copper(110)/gallium(II) sulfide (0001) stack by r2SCAN+rVV10 -> shortest interatomic distance across the interface 2.32 angstrom, interfacial dipole 0.373 eV
rubidium calcium fluoride (110)/cubic carbon(110) stack by r2SCAN+rVV10 -> shortest interatomic distance across the interface 1.47 angstrom
diplatinum silicide (112)/zirconium oxysulfide (110) stack by r2SCAN+rVV10 -> shortest interatomic distance across the interface 1.76 angstrom, interfacial dipole 0.670 eV
ruthenium aluminide (100)/LaCuO2(01-12) stack by r2SCAN+rVV10 -> shortest interatomic distance across the interface 2.03 angstrom, interfacial dipole 1.08 eV
P-3m1 SnS2(0001) on Fd-3m Si(111) by r2SCAN+rVV10 -> shortest interatomic distance across the interface 2.15 angstrom
tantalum(110)/gallium phosphide (110) stack by r2SCAN+rVV10 -> shortest interatomic distance across the interface 2.44 angstrom, interfacial dipole 0.327 eV
palladium(111)/AlInAs2(100) [zincblende (110)] stack, lattice match 4 by r2SCAN+rVV10 -> shortest interatomic distance across the interface 2.33 angstrom, interfacial dipole 0.718 eV
Co2MnSi(110)/potassium hydride (100) stack, lattice match 2 by r2SCAN+rVV10 -> shortest interatomic distance across the interface 1.75 angstrom, interfacial dipole 2.37 eV
V3S(110)/zinc silicon arsenide (110) stack by r2SCAN+rVV10 -> shortest interatomic distance across the interface 2.46 angstrom, interfacial dipole -0.736 eV
Fm-3m Co2FeAl(100) on Pm-3m SrTiO3(100), fit 2 by r2SCAN+rVV10 -> shortest interatomic distance across the interface 1.89 angstrom, interfacial dipole -0.268 eV
P4/mmm NbIr(101) on Pnma SrCaGe(001) by r2SCAN+rVV10 -> shortest interatomic distance across the interface 2.56 angstrom, interfacial dipole 2.00 eV
silver(111)/ilmenite-type calcium stannate (0001) stack by r2SCAN+rVV10 -> shortest interatomic distance across the interface 2.85 angstrom, interfacial dipole 2.52 eV
lutetium(0001)/actinium oxide (0001) stack by r2SCAN+rVV10 -> shortest interatomic distance across the interface 2.13 angstrom, interfacial dipole 2.24 eV
tantalum(100)/tin monoxide (001) stack by r2SCAN+rVV10 -> shortest interatomic distance across the interface 2.86 angstrom, interfacial dipole -0.659 eV
LuIr2(110)/calcium cyanamide (01-12) stack by r2SCAN+rVV10 -> shortest interatomic distance across the interface 2.08 angstrom, interfacial dipole 1.65 eV
scandium monoselenide (100)/gadolinium orthogallate (001) stack by r2SCAN+rVV10 -> shortest interatomic distance across the interface 1.92 angstrom, interfacial dipole -0.0306 eV
hexagonal carbon(0001)/calcium uranate (01-12) stack by r2SCAN+rVV10 -> shortest interatomic distance across the interface 3.13 angstrom, interfacial dipole -0.315 eV
titanium trialuminide (112)/silica(100) (I-42d) stack, lattice match 2 by r2SCAN+rVV10 -> shortest interatomic distance across the interface 1.90 angstrom
tantalum(100)/MgPSe3(0001) stack by r2SCAN+rVV10 -> shortest interatomic distance across the interface 2.38 angstrom, interfacial dipole -1.26 eV
SrPd5(0001)/indium monoselenide (0001) (P-6m2) stack by r2SCAN+rVV10 -> shortest interatomic distance across the interface 2.40 angstrom, interfacial dipole -0.502 eV
iron(110)/tellurium trioxide (12-32) stack by r2SCAN+rVV10 -> shortest interatomic distance across the interface 1.85 angstrom, interfacial dipole -2.09 eV
vanadium(110)/copper tungsten sulfide (001) stack by r2SCAN+rVV10 -> shortest interatomic distance across the interface 2.25 angstrom, interfacial dipole -0.317 eV
Nb3B4(101)/indium oxide (110) stack by r2SCAN+rVV10 -> shortest interatomic distance across the interface 1.85 angstrom, interfacial dipole -0.292 eV
Fm-3m Ag(100) on Fm-3m PbSe(100) by r2SCAN+rVV10 -> shortest interatomic distance across the interface 2.72 angstrom, interfacial dipole 0.327 eV
Fm-3m ThSe(100) on P-3m1 SnS2(0001) by r2SCAN+rVV10 -> shortest interatomic distance across the interface 2.55 angstrom, interfacial dipole -3.29 eV
tetragonal yttrium disilicide (001)/rhombohedral lanthanum aluminate (01-12) stack by r2SCAN+rVV10 -> shortest interatomic distance across the interface 1.67 angstrom
Zr3Ge(110)/molybdenum trioxide (100) stack by r2SCAN+rVV10 -> shortest interatomic distance across the interface 2.07 angstrom, interfacial dipole -2.64 eV
ScPt(110)/samarium oxysulfide (0001) stack, lattice match 2 by r2SCAN+rVV10 -> shortest interatomic distance across the interface 2.03 angstrom, interfacial dipole 0.921 eV
titanium nitride (100)/barium orthoplumbate (001) stack by r2SCAN+rVV10 -> shortest interatomic distance across the interface 1.76 angstrom, interfacial dipole 0.662 eV
zirconium nitride (100)/strontium peroxide (001) stack by r2SCAN+rVV10 -> shortest interatomic distance across the interface 1.81 angstrom, interfacial dipole -3.07 eV
Ti2AlC(0001)/aluminum arsenide (110) stack, lattice match 3 by r2SCAN+rVV10 -> shortest interatomic distance across the interface 2.53 angstrom, interfacial dipole 0.415 eV
platinum(111)/cesium oxide (0001) stack by r2SCAN+rVV10 -> shortest interatomic distance across the interface 3.41 angstrom, interfacial dipole 4.19 eV